Computed values

HISS gives tetragonal TiCoPtAl in I$\bar{4}$m2, #119 a calculated band gap of 0.00 eV.

GGA-PBEsol gives neutral Os$_\text{i}$ in trigonal BaOsFeO$_{6}$ in P312, #149 (27-atom supercell, elemental reference states) (remark: doubtful) a formation energy of 2.77 eV.

PET-OMat-S (machine-learned potential) predicts that monoclinic AuAsTe$_{4}$ in C2/m, #12 has a lowest zone-center optical phonon frequency (negative if imaginary) of 32.96 cm⁻¹.

r²SCAN gives neutral Vac$_\text{Br}$ (site 2 of 2) in orthorhombic Tl$_{2}$PdClBr$_{3}$ in Amm2, #38 (28-atom host supercell) an average outward relaxation of the first-neighbor shell around the defect of 0.189 angstrom and a maximum change in position of a host atom of 0.300 angstrom.

WC gives Cr$_\text{W}$ in hexagonal HfWRuC in P$\bar{6}$m2, #187 (site fraction 1/8) (remark: doubtful: it includes the strain energy of another functional's geometry) a substitution energy of 0.43 eV.

GGA-PBEsol predicts that a neutral Rh-on-Mg antisite in Mg2RhGa in P63/mmc (32-atom cell) has a DOS within ~0.4 eV of E$_{F}$ of 0.464 states/eV per atom.

PET-MAD-S 1.6 (machine-learned potential) gives orthorhombic RaBiO$_{2}$I in Cmcm, #63 a lowest zone-center optical phonon frequency (negative if imaginary) of 49.45 cm⁻¹.

AM05 predicts that the (11$\bar{2}$0) facet of trigonal Mg$_{2}$Pd$_{3}$Sn in P$\bar{3}$m1, #164 (film thickness 11.3 Å) has a work function φ of 3.99 eV.

GGA-PBEsol predicts that neutral Vac$_\text{Au}$ (13-fold site) in orthorhombic Au$_{4}$CuGa$_{2}$ in Pbam, #55 (28-atom host supercell) has a DOS within ~0.4 eV of E$_{F}$ of 0.323 states/eV per atom.

PET-OMat-S (machine-learned potential) predicts that La$_\text{Y}$ in orthorhombic YNiGe in Pnma, #62 (site fraction 1/8) has a substitution energy of 0.54 eV.

GGA-PBEsol gives a (11$\bar{2}$0) thin film of MgZn$_{2}$P$_{2}$ (around 8 Å in thickness, indices relative to the ordered structure's axes, outermost Zn exchanged for Cu) a calculated band gap of 0.00 eV.

HISS predicts that the (010) facet of monoclinic Cd$_{4}$HgS$_{4}$Te in Cm, #8 (film thickness 6.3 Å) (remark: doubtful: it includes the strain energy of another functional's geometry) has a surface formation energy of 0.38 J/m².

PET-MAD-S 1.6 (machine-learned potential) predicts that tetragonal Ti$_{4}$RhPd in P4/mmm, #123 has a lowest zone-center optical phonon frequency (negative if imaginary) of 103.3 cm⁻¹.

rMS-RPBEl gives tetragonal LaFeCN in P4/nmm, #129 a DOS within ~0.4 eV of E$_{F}$ of 0.400 states/eV per atom.

r²SCAN predicts that Cu$_\text{Ga}$ in hexagonal Ba$_{3}$Ga$_{2}$Al$_{3}$ in P6$_{3}$/mmc, #194 (site fraction 1/8) has a DOS within ~0.4 eV of E$_{F}$ of 0.413 states/eV per atom.

GGA-PBEsol predicts that the (101) facet of tetragonal CeRuAsO in P4/nmm, #129 (film thickness 7.2 Å) has a magnetic moment per atom of 0.08 μ_B/atom.

PBEsol+D3(BJ) gives neutral Vac$_\text{Sb}$ in monoclinic Bi$_{2}$Sb$_{2}$SeTe$_{5}$ in C2/m, #12 (40-atom supercell, elemental reference states) (remark: doubtful: it includes the strain energy of another functional's geometry) a formation energy of 2.75 eV.

N12 predicts that the (100) facet of orthorhombic RbTl$_{2}$F$_{7}$ in Cmmm, #65 (film thickness 6.9 Å) has an electron affinity χ of 5.96 eV.

GGA-PBEsol gives tetragonal Ce$_{2}$PtRh$_{5}$B$_{2}$ in I4/mmm, #139 (remark: doubtful: the average over energy may be far from the value at the Fermi level itself, and can even change the other way) a DOS within ~0.4 eV of E$_{F}$ of 2.456 states/eV per atom.

r2SCAN+rVV10 gives TaMo2 in P4/mmm a DOS within ~0.4 eV of E$_{F}$ of 0.500 states/eV per atom.

SOGGA predicts that tetragonal Ba$_{15}$YAu$_{4}$Ga$_{4}$ in I4mm, #107 has a DOS within ~0.4 eV of E$_{F}$ of 0.970 states/eV per atom.

r²SCAN predicts that Eu$_\text{Ba}$ in rhombohedral BaLaTe$_{2}$ in R3m, #160 (site fraction 1/7) has a DOS within ~0.4 eV of E$_{F}$ of 0.567 states/eV per atom, a spin polarization near the Fermi level of 10.03 %, a net μ$_{spin}$ per cell of 7.502 Bohr magnetons and a maximum spin magnetic moment on a single atom of 6.605 Bohr magnetons.

HSE predicts that a (110) thin film of HfPd$_{2}$In (roughly 10 angstroms thick) has a calculated band gap of 0.00 eV.

HSE predicts that orthorhombic Cu$_{3}$SbS$_{4}$ in Fmm2, #42 (remark: doubtful) has a calculated band gap of 0.49 eV. Measurements on Cu3SbS4 (famatinite, I-42m) find a band gap of 0.74 eV (298 K).